First-principles data

compound, symmetry, case, method, remark, result
InGaZnO4, P2/m, "interstitial Zn, Ga and Zn ordered in rows, charge +2, on the In site with 6 O at 2.17 to 2.23 Å, atom: Zn with 4 O at 1.93 to 1.94 Å, 1 In at 2.47 Å, 2 Zn at 2.67 Å and 1 Ga at 2.71 Å, part of the defect", PBEsol ΔSCF on r2SCAN geometries, "such values missed their lab check, which had only other elements; metastable, as the same atoms form a lower defect", Zn 2p core-level shift relative to the perfect crystal 1.35 eV
"MFM capacitor at 0 V (ferroelectric: Pca21 ZrO2 (111), both electrodes: Rh (111))", -, "film: 6 cation layers, single domain, electrodes: FCC Rh strained to film, interfaces: abrupt, polarization reference: cubic fluorite", LDA on r2SCAN+rVV10 geometries, the same calculation in HSE06 missed its lab check, Φn (P pointing away from the interface) 1.59 eV; Schottky barrier for electrons ΦBn (P toward the contact) 1.69 eV; Φp (P pointing away from the interface) 2.19 eV; hole Schottky barrier height with polarization pointing toward the interface 2.08 eV
α-cristobalite SiO2(101) with single silanols (one OH per surface Si) at 4.9 per nm², -, "reaction O-Hf(C5H5)(NMe2)2* + NH3 → O-Hf(C5H5)(NH2)(NMe2)* + HNMe2 (co-reactant's ligand exchange; following O-H* + HfCp(NMe2)3 → O-Hf(C5H5)(NMe2)2* + HNMe2; the grafted Hf is bonded to one O of the surface), 1.63 nm² surface cell", rev-vdW-DF2//r2SCAN+rVV10, not checked against measurements, "E_ads before reaction (negative = bound) -0.70 eV; energy of reaction from isolated reactants to isolated products, at the best site identified -0.04 eV"
wurtzite-structure GaN with 8.33% of its cation sites occupied by B, -, "zero external stress, single Ga44B4N48 SQS cell, concerted ferroelectric switching via layered hexagonal geometry", r2SCAN+rVV10, not checked against measurements, polarization reversal barrier 437.5 meV per formula unit; energy difference between the reversed and initial states at fixed dopant positions -0.1 meV per formula unit
4H-SiC, -, "diffusion of silicon-site arsenic via silicon vacancies, path: the lowest for long-range travel within one plane, charge -2", DD-r2SCAN, not checked against measurements, migration energy barrier 3.10 eV
cubic GaAs, -, "Fe(Ga) center, 1×10^20 uncharged defects per cm³, each with 5 unpaired electrons", HSE06 (partly with r2SCAN force constants) + T-matrix and Boltzmann transport, the same calculation in r2SCAN missed its lab check; leaves out scattering by the defect's spin or reorientation; the change in the bonds probably reaches beyond the atoms calculated, phononic thermal conductivity kph at 200 K 55.4 W/m-K; phononic thermal conductivity kph at 400 K 28.2 W/m-K; phononic thermal conductivity kph at 600 K 18.5 W/m-K
TiPtSi, #62, "r2SCAN-relaxed structure, b < a < c", r²SCAN, -, "ballistic-limit conductance per cross-sectional area, current crossing the (001) plane 0.0809 ×10¹⁵ S/m²; ballistic-limit conductance per cross-sectional area, current crossing the (100) plane 0.0646 ×10¹⁵ S/m²; ballistic-limit conductance per cross-sectional area, current crossing the (010) plane 0.0882 ×10¹⁵ S/m²; ballistic-limit conductance per cross-sectional area, current crossing the (110) plane 0.0839 ×10¹⁵ S/m²; ballistic-limit conductance per cross-sectional area, current crossing the (101) plane 0.0697 ×10¹⁵ S/m²; ballistic-limit conductance per cross-sectional area, current crossing the (011) plane 0.0868 ×10¹⁵ S/m²"
an isolated pair of neutral F and I atoms, -, "lowest electronic state found, classical scattering by the repulsive part of the potential, F striking I at rest, by laboratory energy", scalar-relativistic r2SCAN, not checked against measurements, Sn at 115 eV 84.4 eV Å²; Sn at 345 eV 157 eV Å²; Sn at 1150 eV 255 eV Å²; Sn at 3449 eV 355 eV Å²
Mo, #229, "free-standing (111) slab, 0.73 nm thick,, d = 8 ML, current parallel to [10-1], T = 300 K", RPBE on rescaled r2SCAN geometries, not checked against measurements, ballistic conductance per unit width for a Fermi level shift of -0.2 eV 7.24 G₀/nm; ballistic conductance per unit width for a Fermi level shift of -0.1 eV 7.06 G₀/nm; ballistic conductance per unit width for a Fermi level shift of +0.1 eV 4.99 G₀/nm; ballistic conductance per unit width for a Fermi level shift of +0.2 eV 5.28 G₀/nm
gas-phase dissociative electron attachment e⁻ + WF6(SMe2) → WF5(SMe2) + F⁻, -, -, B2GP-PLYP-D3(BJ)//ωB97X-D3(BJ), not checked against measurements, minimum energy thermochemically required for the reaction at 0 K 0.51 eV
amorphous In-Ga-Zn-O (In:Ga:Zn = 1:1:2), -, "O atom (bonded to 3 Ga; 2.56 Å from the defect) at an O vacancy (charge 0; the missing O was bonded to 1 In and 2 Ga; nearest metals Ga at 1.5 Å, Ga at 1.6 Å, In at 2.3 Å, Zn at 3.1 Å and Ga at 3.4 Å)", HSE06 on r2SCAN geometries, such values missed their lab check; a learned potential made the glass, ¹⁷O C_Q 6.19 MHz
amorphous In-Ga-Zn oxide (In:Ga:Zn = 3:1:2), -, "O atom (bonded to 2 In and 1 Zn at 1.89 to 2.12 Å), defect-free, quenched sample 2", r²SCAN, such values missed their lab check; a learned potential made the glass, ¹⁷O C_Q 4.00 MHz; quadrupolar asymmetry 0.31
"Cu2O(100) with a bridging OH density of 5.6 nm⁻², as a model of the native oxide on Cu", -, "H2O adsorbed on a full inhibitor layer of butanethiol (bound by BuSH + OH* → C4H9S* + H2O; 5.6 per nm²), 1.43 nm² supercell", HSE06-D3(BJ)//r2SCAN+rVV10, r2SCAN+rVV10 missed its lab check on layers' densities and losses, energy change on adsorption of the intact molecule (negative if bound) -0.13 eV
the reaction Si3H8* → SiH3SiH2SiH2* + H* on Si-terminated CoSi2(111), -, -, harmonic transition-state theory on rev-vdW-DF2, "this method missed its lab check on barriers; an adsorbed state has a lower form, perhaps behind a barrier; the saddle is mainly another motion than the bond's breaking", base-10 logarithm of the forward reaction rate constant in s⁻¹ at 200 °C 9.5; base-10 logarithm of the forward reaction rate constant in s⁻¹ at 300 °C 10.0; base-10 logarithm of the forward reaction rate constant in s⁻¹ at 400 °C 10.4
bare (0001) face of alpha-phase Al2O3, -, "reaction Al(CF3COO)2* + CF3COOH(g) → Al(CF3COO)3* + H* (on O) at a top Al atom (originally bonded to 3 O), 1.37 nm² surface cell", r2SCAN+rVV10, not checked against measurements; a state may be metastable, reaction energy of ligand uptake -2.41 eV
"the aqueous conversion of [TiO(C3H2O4)(H2O)3] (distorted octahedral, singlet, ligand bound by 2 carboxyl O) to [Ti(C3H3O4)(OH)3(H2O)] (octahedral, singlet, ligand bound by 2 carboxyl O, protonated at carboxyl O)", -, "balanced by liquid water; ligand, in any protonation state: malonate", PBE0-D3(BJ)/SMD//B3LYP-D4 with no outer waters, not checked against measurements, standard free energy change ΔG° at 25 °C 6.9 kJ mol⁻¹
Ca3Ga5, #63, r2SCAN-optimized geometry with lattice parameters a < b < c, GGA-PBEsol, -, "product of bulk resistivity and electron mean free path for current along a, with constant mean free path 18.3 ×10⁻¹⁶ Ω m²; product of bulk resistivity and electron mean free path for current along b, with constant mean free path 56.2 ×10⁻¹⁶ Ω m²; resistivity–mean free path product for transport along c, constant-λ approximation 40.8 ×10⁻¹⁶ Ω m²; ρλ product (constant mean free path, from the direction-averaged conductivity) 31.0 ×10⁻¹⁶ Ω m²"
wet-etch reaction in which aqueous H2F3⁻ breaks the Ge-Ge bond of germanium modeled as a GeH2(GeH3)-GeH3 cluster, -, "3 more waters included explicitly, 1 mol dm⁻³ etchant, proceeds directly with no adduct", PBE0-D3(BJ)/SMD//B3LYP-D4, this method missed its lab check; the change with temperature is unreliable; ωB97M-V's barriers for Ge and SiGe are far above those from measured etch rates, lg(k/s⁻¹) per bond from Eyring theory at 80 °C and c(etchant) = 1 mol/L -11.6
MoI4* + SiCl3* -> MoI3* + SiCl3I* on Si-terminated Mo3Si (110), -, -, r2SCAN+rVV10//rev-vdW-DF2, the same calculation in rev-vdW-DF2 missed its lab check, activation energy relative to the separately adsorbed reactants 0.65 eV
production of CF3⁻ plus PH by dissociative attachment of a free electron to vapor-phase PH(CF3), -, -, B2GP-PLYP-D3(BJ)//ωB97X-D3(BJ), not checked against measurements, minimum energy thermochemically required for the reaction at 0 K 1.09 eV
KAu4In6, #187, r²SCAN geometry, r2SCAN+SOC, -, "product of bulk resistivity and electron mean free path for current along a, with constant mean free path 23.3 ×10⁻¹⁶ Ω m²; resistivity–mean free path product for transport along c, constant-λ approximation 13.9 ×10⁻¹⁶ Ω m²; ρλ product (constant mean free path, from the direction-averaged conductivity) 19.0 ×10⁻¹⁶ Ω m²"
clean (001) surface of monoclinic WO3, -, "ordered monolayer of the sulfonic acid C18H38O3S (R-SO3H → RSO3* + H*, R = octadecyl, H* on a surface anion)", BEEF-vdW on rev-vdW-DF2 geometries, "this kind of calculation missed its lab check; at one density or more, protons moved, so the layer isn't quite the equation's product", "molecular surface concentration (1.84 or 3.69, whichever has the lower energy per molecule) 3.69 molecules/nm²"
pre-reactive complex in the gas-phase reaction of Si(CH3)3(OCH3) with C6H5OH to give Si(CH3)3(OC6H5) and CH3OH, -, "singlet; second reactant: a molecular model of a phenolic hydroxyl; surface modeled: an oxidised carbon mask, or a resist", ωB97X-D3(BJ), -, d(H–O) for the bond formed by the reaction 1.79 Å; Mayer bond order of the new H–O bond made by the reaction 0.05
gaseous AuCl3, -, name: gold trichloride, ωB97M-V//ωB97X-D3(BJ), -, energy change of the cation on relaxation from the neutral geometry (with rearrangement) -1.21 eV; ΔE for anion relaxation from the neutral equilibrium structure -0.37 eV